v2-sregTM predicts that tetragonal Mn5Ba5O13 [P4/m] has a magnetic moment per atom of 0.83 Bohr magnetons per atom.

GGA-PBEsol gives cubic Ga4Ir3Mn [Im-3m] (remark: not the ground state) a magnetic moment per atom of 0.13 Bohr magnetons per atom.

SCAN predicts that orthorhombic FeMgLiO3 [Imm2] (+0.75% uniaxial strain along [001]) has a magnetic moment per atom of 0.00 Bohr magnetons per atom.

HSE predicts that Fe3As [P63/mmc] has a magnetic moment per atom of 2.22 Bohr magnetons per atom.

r²SCAN gives tetragonal Pb5CoGd [P4/mmm] (-1% biaxial strain in the (001) plane) a magnetic moment per atom of 1.19 Bohr magnetons per atom.

HSE predicts that orthorhombic VWNb2O8 [Cmmm] (remark: not the ground state) has a magnetic moment per atom of 0.08 Bohr magnetons per atom.

HLE16 gives Y3CoInS7 [P63] a magnetic moment per atom of 0.25 Bohr magnetons per atom.

PBEsol+SOC gives rhombohedral Al3CrHg2O8 [R-3m] a magnetic moment per atom of 0.21 Bohr magnetons per atom.

PBEsol+U+SOC predicts that rhombohedral CrCoLa2O6 [R-3] has a magnetic moment per atom of 0.30 Bohr magnetons per atom.

PBEsol+SOC predicts that tetragonal U2N2Te [I4/mmm] (+5.4% shear strain between [100] and [001]) has a magnetic moment per atom of 0.67 Bohr magnetons per atom.

GGA-PBEsol predicts that trigonal CuNi2 [P-3m1] (-0.75% biaxial strain in the (0001) plane) has a magnetic moment per atom of 0.29 Bohr magnetons per atom.

GGA-PBEsol predicts that cubic Fe4TaV [F-43m] (remark: doubtful: two programs disagree under PBEsol) has a magnetic moment per atom of 0.50 Bohr magnetons per atom.

r²SCAN gives RuCo8 [I4/mmm] a magnetic moment per atom of 1.83 Bohr magnetons per atom.

GGA-PBEsol predicts that tetragonal Fe2YGe2 [I4/mmm] (on the lattice of YPt2Ge2) has a magnetic moment per atom of 0.79 Bohr magnetons per atom.

GGA-PBEsol predicts that MnCo7 [Fm-3m] (-1% biaxial strain in the (001) plane) has a magnetic moment per atom of 1.43 Bohr magnetons per atom.

GGA-PBEsol predicts that L12 MnPt3 [Pm-3m] (spins parallel) has a magnetic moment per atom of 1.06 Bohr magnetons per atom. When MnPt3 (Cu3Au type, Pm-3m) is measured, the saturation moment per atom is 1.03 μB (77 K).